Calculated properties

Ti2Mo5 [Fmmm] by EAM (force field) => shear modulus (Hill average) 91.38 GPa, Young's modulus (Hill average) 238.2 GPa, Poisson's ratio (Hill average) 0.303
Cd3Hg2S4Se [R3m] by MACE-MPA-0+D3(BJ) (machine-learned potential) => shear modulus (Hill average) 12.15 GPa, Young's modulus (Hill average) 33.90 GPa, elastic constant C11 76.52 GPa, elastic constant C12 45.01 GPa, elastic constant C13 39.50 GPa, elastic constant C33 84.23 GPa
Cd4Se2STe [Pmm2] by Stillinger-Weber (force field) => shear modulus (Hill average) 29.27 GPa, Young's modulus (Hill average) 73.89 GPa, highest zone-centre vibration of the computed cell 349.3 cm⁻¹, energy of mixing from Cd4S3Te and Cd4Se3Te in the Pmm2 structure 0.819 meV/atom, Poisson's ratio (Hill average) 0.262, longitudinal speed of sound in a polycrystal 4.022 km/s
Te3Se [Im-3m] by SevenNet-l3i5 (machine-learned potential) => shear modulus (Hill average) 8.69 GPa, Young's modulus (Hill average) 24.82 GPa, energy of mixing from Te and Se in the Pm-3m structure -11.96 meV/atom
YInV2O8 [I-4] by PET-MAD-S 1.6 (machine-learned potential) => shear modulus (Hill average) 54.01 GPa, Young's modulus (Hill average) 145.3 GPa, highest zone-centre vibration of the computed cell 821.7 cm⁻¹, energy of mixing from YVO4 and InVO4 in the I41/a structure 7.705 meV/atom, Poisson's ratio (Hill average) 0.345, longitudinal speed of sound in a polycrystal 6.587 km/s
Hf2Ti2NbN5 [R3m] by PET-OMat-S (machine-learned potential) => shear modulus (Hill average) 138.7 GPa, Young's modulus (Hill average) 352.8 GPa, elastic constant C11 423.1 GPa, elastic constant C12 152.4 GPa, elastic constant C13 190.0 GPa, elastic constant C33 407.0 GPa
AgInTe2 [P-4m2] by MACE-MPA-0 (machine-learned potential) => shear modulus (Hill average) 10.41 GPa, Young's modulus (Hill average) 28.43 GPa, elastic constant C11 52.90 GPa, elastic constant C12 20.21 GPa, elastic constant C13 31.58 GPa, elastic constant C33 46.29 GPa
In2GaSb3 [Imm2] by PET-OMAD-S (machine-learned potential) => shear modulus (Hill average) 22.04 GPa, Young's modulus (Hill average) 56.79 GPa, Poisson's ratio (Hill average) 0.289, Vickers hardness (empirical estimate) 3.327 GPa, longitudinal speed of sound in a polycrystal 3.618 km/s, transverse speed of sound in a polycrystal 1.972 km/s